formula & space group & functional & harmonic average of the effective mass of holes over crystal directions [mₑ] \\
\hline
LiZrRuAs & F$\bar{4}$3m, cubic & DFT-r2SCAN & 0.630 \\